unsupported 6-cation-layer ZrO2 (001) slab cleaved from the monoclinic P21/c phase, HCl coverage of 2 per 27 Å² on each side | r2SCAN+rVV10 (remark: the same calculation in HSE06 missed its lab check; sensitive to the arrangement of H; the k-mesh can miss a band edge) | mean bulk-based ionization potential (IP) of the top and bottom surfaces 9.00 eV